Simulation summary

crystal	symmetry	system	theory	result	measured
DyTl3	Pm-3m	-	DFT (r2SCAN)	formation energy -0.3 eV/atom	formation enthalpy = -32.6 kcal/mol (AuCu3 type, 298 K, DTA)
La₂Pd₄InSb₃	P4̄m2	Sb-121 Mossbauer data	DFT (r2SCAN)	mean isomer shift against InSb 1.54 mm/s	-
ReCl5	P21/c	-	r²SCAN+rVV10	magnetisation 0.16 T; spin polarisation at Fermi level 100 %	-
C16H7CuN9	P-1	-	r²SCAN+rVV10	energy above hull 340 meV/atom; cohesive energy 5.45 eV/atom; density 1.72 g/cm³	-
MgGaRhO₄	Imma	-	DFT (r2SCAN)	elastic constant (C11) 320 GPa; elastic constant (C12) 128 GPa; elastic constant (C13) 140 GPa; elastic constant (C22) 346 GPa; elastic constant (C23) 159 GPa; elastic constant (C33) 283 GPa	-
La₂Pd₃Ga₉	C2/c	-	DFT (r2SCAN)	resistivity times mean free path along worst axis 27.9 ×10⁻¹⁶ Ω m²	-
ThVO₄Br	C2/m	-	r²SCAN + SOC	valence spin splitting 0.00 meV; valence spin splitting coefficient α 0.00 eV Å; conduction spin splitting 0.00 meV; conduction spin splitting coefficient α 0.00 eV Å	-
Sr7Pd4O15	Pc	-	r²SCAN shifted to the HSE06 gap	refractive index at 589 nm (nearly perpendicular to the bc plane) 2.41; refractive index at 589 nm (along b) 2.47; refractive index at 589 nm (at 5° from c) 2.60	-